- wurtzite GaN [P63mc], Fe on Ga's site next to a vacancy of Ga, net spin 2 μB at charge 0 and 3 μB at charge -1: HISS (remark: the spin is unsure; may be a broken-symmetry spin state; such values missed their lab check) vertical photoluminescence energy for electron capture at charge 0 1.49 eV, vertical absorption energy for exciting an electron from the defect at charge -1 to the conduction band 2.89 eV, vertical emission energy for radiative hole capture at charge state -1 1.17 eV, vertical optical transition energy for hole ionization at q = 0 2.57 eV
- α-quartz germanium(IV) oxide [P3$_{1}$21, trigonal], substitutional magnesium impurity at the germanium site, total spin moment of 1 μB in the +1 charge state and 0 μB in the 0 charge state: HSE06 hybrid DFT (remark: it has rearranged away from the named sites; the same atoms are lower as another defect; such energies were too low in their lab check) vertical photoluminescence energy for electron capture at charge +1 2.51 eV, vertical absorption energy for exciting an electron from the defect at charge 0 to the conduction band 5.08 eV, vertical emission energy for radiative hole capture at charge state 0 0.51 eV, vertical optical transition energy for hole ionization at q = +1 3.07 eV
- A-lanthanum sesquioxide, substitutional iron impurity at the lanthanum site, total spin moment of 4 μB in the -1 charge state and 3 μB in the -2 charge state: DD-r²SCAN (remark: it has rearranged away from the named sites; the host also self-traps holes; such values missed their lab check) vertical emission energy for radiative hole capture at charge state -2 3.25 eV
- zinc-blende gallium monoarsenide, tantalum in an interstitial position, total spin moment of 3 μB in the +2 charge state and 2 μB in the +1 charge state: DD-r²SCAN (remark: such values missed their lab check) vertical photoluminescence energy for electron capture at charge +2 0.29 eV, vertical absorption energy for exciting an electron from the defect at charge +1 to the conduction band 0.66 eV, vertical emission energy for radiative hole capture at charge state +1 0.69 eV, vertical optical transition energy for hole ionization at q = +2 1.06 eV
- zinc-blende carborundum, substitutional zinc impurity at the silicon site, total spin moment of 2 μB in the 0 charge state and 1 μB in the -1 charge state: HSE06 hybrid DFT (remark: such energies were too low in their lab check) vertical photoluminescence energy for electron capture at charge 0 1.12 eV, vertical absorption energy for exciting an electron from the defect at charge -1 to the conduction band 1.73 eV, vertical emission energy for radiative hole capture at charge state -1 0.50 eV, vertical optical transition energy for hole ionization at q = 0 1.11 eV
- c-elemental silicon, zinc substitutional complexed with carbon in an interstitial position, total spin moment of 1 μB in the +1 charge state and 0 μB in the 0 charge state: HSE06 hybrid DFT (remark: it has rearranged away from the named sites; the same atoms are lower as another defect; such energies were too low in their lab check) vertical photoluminescence energy for electron capture at charge +1 0.51 eV, vertical absorption energy for exciting an electron from the defect at charge 0 to the conduction band 1.05 eV, vertical emission energy for radiative hole capture at charge state 0 0.09 eV, vertical optical transition energy for hole ionization at q = +1 0.63 eV
- α-aluminum(III) oxide [R$\bar{3}$c, rhombohedral], tungsten in an interstitial position, total magnetic moment 1 μB for q = +3 and 2 μB for q = +2, metastable configuration at q = +3: DD-r²SCAN (remark: one charge is never the lowest (negative U); the same atoms are lower as another defect; such values missed their lab check) vertical photoluminescence energy for electron capture at charge +3 4.84 eV, vertical absorption energy for exciting an electron from the defect at charge +2 to the conduction band 7.23 eV, vertical emission energy for radiative hole capture at charge state +2 2.92 eV, vertical optical transition energy for hole ionization at q = +3 5.31 eV
- zinc-blende Si$_{0.5}$Ge$_{0.5}$, substitutional zinc impurity at the silicon site, ordered alloy, total magnetic moment 1 μB for q = -1 and 0 μB for q = -2: HISS (remark: such values missed their lab check) vertical photoluminescence energy for electron capture at charge -1 0.62 eV, vertical optical transition energy for hole ionization at q = -1 0.73 eV
- monoclinic HfO2 [P21/c], Sn on Hf's site next to interstitial H, net spin 1 μB at charge 0 and 0 μB at charge -1, in a metastable form at charge -1: r2SCAN meta-GGA (remark: one charge is never the lowest (negative U); the host also self-traps holes; such energies were too low in their lab check) vertical emission energy for radiative hole capture at charge state -1 2.23 eV, vertical optical transition energy for hole ionization at q = 0 4.35 eV
- C [Fd-3m], vacancy of C next to a vacancy of C, net spin 1 μB at charge -1 and 0 μB at charge -2: r2SCAN meta-GGA (remark: the spin is unsure; may be a broken-symmetry spin state; such energies were too low in their lab check) vertical photoluminescence energy for electron capture at charge -1 1.70 eV, vertical absorption energy for exciting an electron from the defect at charge -2 to the conduction band 1.84 eV, vertical emission energy for radiative hole capture at charge state -2 2.52 eV, vertical optical transition energy for hole ionization at q = -1 2.66 eV
- ordered Hf$_{0.5}$Zr$_{0.5}$O$_{2}$ [Pc, monoclinic], oxygen divacancy, Hf2Zr1-coordinated O site (⟨d⟩ 2.11 Å) and Hf2Zr2-coordinated O site (⟨d⟩ 2.19 Å), net magnetization 0 μB at charge +2, 1 μB at charge +1: HSE06 hybrid DFT (remark: the host also self-traps holes; such energies were too low in their lab check) vertical emission energy for radiative hole capture at charge state +1 2.66 eV, vertical optical transition energy for hole ionization at q = +2 5.04 eV
- bixbyite In2O3 [Ia-3], N on O's site next to interstitial H, net spin 1 μB at charge +1 and 0 μB at charge 0, in a metastable form at charge +1: HISS (remark: one charge is never the lowest (negative U); such values missed their lab check) vertical photoluminescence energy for electron capture at charge +1 1.08 eV, vertical absorption energy for exciting an electron from the defect at charge 0 to the conduction band 3.24 eV
- hafnon (hafnium(IV) silicate), substitutional germanium impurity at the hafnium site, total spin moment of 1 μB in the +1 charge state and 0 μB in the 0 charge state: HSE06 hybrid DFT (remark: such energies were too low in their lab check) vertical photoluminescence energy for electron capture at charge +1 5.43 eV, vertical optical transition energy for hole ionization at q = +1 1.81 eV
- zincite (zinc monoxide), substitutional tellurium impurity at the oxygen site, total magnetic moment 0 μB for q = +4 and 1 μB for q = +3, metastable configuration at q = +3: DD-r²SCAN (remark: the same atoms are lower as another defect; a lower electronic state was found; one charge is never the lowest (negative U); an unsure charge correction; such values missed their lab check) vertical photoluminescence energy for electron capture at charge +4 1.18 eV, vertical optical transition energy for hole ionization at q = +4 2.17 eV
- beta-gallium sesquioxide [C2/m, monoclinic], substitutional phosphorus impurity at the oxygen site, O site with Ga coordination number 3 and average bond distance 1.91 Å, supercell moment 1 μB for charge +2, 0 μB for charge +1, metastable atomic arrangement for charge +1: HISS (remark: one charge is never the lowest (negative U); such values missed their lab check) vertical photoluminescence energy for electron capture at charge +2 1.30 eV, vertical absorption energy for exciting an electron from the defect at charge +1 to the conduction band 3.93 eV
- cubic boron nitride, boron-site vacancy, total spin moment of 3 μB in the 0 charge state and 2 μB in the -1 charge state: HSE06 hybrid DFT (remark: such energies were too low in their lab check) vertical photoluminescence energy for electron capture at charge 0 3.06 eV, vertical absorption energy for exciting an electron from the defect at charge -1 to the conduction band 4.01 eV, vertical emission energy for radiative hole capture at charge state -1 1.78 eV, vertical optical transition energy for hole ionization at q = 0 2.73 eV
- rhombohedral LaAlO3 [R-3c], vacancy of La, net spin 1 μB at charge -2 and 0 μB at charge -3: r2SCAN meta-GGA (remark: depends on the cell's size; such energies were too low in their lab check) vertical photoluminescence energy for electron capture at charge -2 3.76 eV, vertical optical transition energy for hole ionization at q = -2 0.63 eV
- beta-Si3N4 [P63/m], interstitial O next to interstitial O, net spin 0 μB at charge 0 and 1 μB at charge -1, in a metastable form at charge 0: HISS (remark: such values missed their lab check) vertical photoluminescence energy for electron capture at charge 0 3.30 eV, vertical absorption energy for exciting an electron from the defect at charge -1 to the conduction band 5.90 eV, vertical emission energy for radiative hole capture at charge state -1 0.72 eV, vertical optical transition energy for hole ionization at q = 0 3.32 eV
- 2H-tungsten(IV) selenide [P6$_{3}$/mmc, hexagonal], substitutional rhenium impurity at the tungsten site, total spin moment of 1 μB in the 0 charge state and 0 μB in the -1 charge state: r2SCAN meta-GGA (remark: one charge would lose its carrier to a band; such energies were too low in their lab check) vertical emission energy for radiative hole capture at charge state -1 1.03 eV
- zinc-blende gallium monophosphide, substitutional palladium impurity at the gallium site, total spin moment of 2 μB in the -1 charge state and 1 μB in the -2 charge state: HISS (remark: the spin is unsure; such values missed their lab check) vertical photoluminescence energy for electron capture at charge -1 0.75 eV, vertical absorption energy for exciting an electron from the defect at charge -2 to the conduction band 1.11 eV, vertical emission energy for radiative hole capture at charge state -2 1.43 eV, vertical optical transition energy for hole ionization at q = -1 1.80 eV
- wurtzite aluminium nitride [P6$_{3}$mc, hexagonal], substitutional carbon impurity at the nitrogen site complexed with an aluminum-site vacancy, total magnetic moment 0 μB for q = -2 and 1 μB for q = -3, metastable configuration at q = -2: HISS (remark: the pair isn't bound at some charges; such values missed their lab check) vertical photoluminescence energy for electron capture at charge -2 2.35 eV, vertical absorption energy for exciting an electron from the defect at charge -3 to the conduction band 3.83 eV, vertical emission energy for radiative hole capture at charge state -3 2.79 eV, vertical optical transition energy for hole ionization at q = -2 4.27 eV
- C-type yttrium sesquioxide, oxygen interstitial, total spin moment of 1 μB in the -1 charge state and 0 μB in the -2 charge state: HISS (remark: one charge is never the lowest (negative U); the host also self-traps holes; such values missed their lab check) vertical emission energy for radiative hole capture at charge state -2 0.70 eV, vertical optical transition energy for hole ionization at q = -1 3.97 eV
- monoclinic zirconium(IV) oxide, substitutional bismuth impurity at the zirconium site, total spin moment of 0 μB in the +1 charge state and 1 μB in the 0 charge state: HSE06 hybrid DFT (remark: one charge is never the lowest (negative U); such energies were too low in their lab check) vertical photoluminescence energy for electron capture at charge +1 2.05 eV, vertical absorption energy for exciting an electron from the defect at charge 0 to the conduction band 4.21 eV
- cubic BAs [F-43m], Bi on B's site, net spin 0 μB at charge +2 and 1 μB at charge +1: HISS (remark: such values missed their lab check) vertical photoluminescence energy for electron capture at charge +2 1.14 eV, vertical absorption energy for exciting an electron from the defect at charge +1 to the conduction band 1.32 eV, vertical emission energy for radiative hole capture at charge state +1 0.83 eV, vertical optical transition energy for hole ionization at q = +2 1.01 eV
- ceria (ceric oxide) [Fm$\bar{3}$m, cubic], substitutional scandium impurity at the cerium site, total spin moment of 1 μB in the 0 charge state and 0 μB in the -1 charge state: HISS (remark: such values missed their lab check) vertical photoluminescence energy for electron capture at charge 0 1.43 eV, vertical optical transition energy for hole ionization at q = 0 2.84 eV
- anatase (titanium(IV) oxide), substitutional nitrogen impurity at the oxygen site, total magnetic moment 1 μB for q = +6 and 0 μB for q = +5, metastable configuration at q = +5: HSE06 hybrid DFT (remark: it has rearranged away from the named sites; one charge is never the lowest (negative U); an unsure charge correction; such energies were too low in their lab check) vertical photoluminescence energy for electron capture at charge +6 0.10 eV, vertical absorption energy for exciting an electron from the defect at charge +5 to the conduction band 3.60 eV
- germanium-I, aluminum substitutional complexed with an indium substitutional, total spin moment of 1 μB in the -1 charge state and 0 μB in the -2 charge state: HISS (remark: the pair isn't bound at some charges; such values missed their lab check) vertical photoluminescence energy for electron capture at charge -1 0.26 eV, vertical absorption energy for exciting an electron from the defect at charge -2 to the conduction band 0.64 eV, vertical emission energy for radiative hole capture at charge state -2 0.42 eV, vertical optical transition energy for hole ionization at q = -1 0.80 eV
- rutile tin(IV) oxide [P4$_{2}$/mnm, tetragonal], substitutional chromium impurity at the tin site, total spin moment of 1 μB in the +1 charge state and 2 μB in the 0 charge state: HSE06 hybrid DFT (remark: the spin is unsure; such energies were too low in their lab check) vertical photoluminescence energy for electron capture at charge +1 1.62 eV, vertical optical transition energy for hole ionization at q = +1 1.24 eV
- alpha-quartz silicon(IV) oxide [P3$_{2}$21, trigonal], substitutional fluorine impurity at the oxygen site complexed with an oxygen-site vacancy, total spin moment of 0 μB in the +1 charge state and 1 μB in the 0 charge state: HSE06 hybrid DFT (remark: such energies were too low in their lab check) vertical photoluminescence energy for electron capture at charge +1 0.39 eV, vertical absorption energy for exciting an electron from the defect at charge 0 to the conduction band 4.91 eV, vertical emission energy for radiative hole capture at charge state 0 2.91 eV, vertical optical transition energy for hole ionization at q = +1 7.43 eV
- InGaZnO4 [P2/m], Ga on Zn's site next to a vacancy of Zn, with its cations ordered, net spin 1 μB at charge 0 and 0 μB at charge -1: HISS (remark: one charge is never the lowest (negative U); such values missed their lab check) vertical photoluminescence energy for electron capture at charge 0 1.33 eV, vertical absorption energy for exciting an electron from the defect at charge -1 to the conduction band 3.84 eV, vertical emission energy for radiative hole capture at charge state -1 0.20 eV, vertical optical transition energy for hole ionization at q = 0 2.71 eV
- rock-salt magnesium monoxide, magnesium-site vacancy, total spin moment of 3 μB in the +1 charge state and 2 μB in the 0 charge state: r2SCAN meta-GGA (remark: one charge would lose its carrier to a band; depends on the cell's size; such energies were too low in their lab check) vertical photoluminescence energy for electron capture at charge +1 5.33 eV, vertical optical transition energy for hole ionization at q = +1 0.36 eV
- zinc-blende indium monophosphide, substitutional molybdenum impurity at the indium site, total spin moment of 2 μB in the +1 charge state and 1 μB in the 0 charge state: HISS (remark: such values missed their lab check) vertical photoluminescence energy for electron capture at charge +1 0.43 eV, vertical absorption energy for exciting an electron from the defect at charge 0 to the conduction band 0.65 eV, vertical emission energy for radiative hole capture at charge state 0 1.08 eV, vertical optical transition energy for hole ionization at q = +1 1.30 eV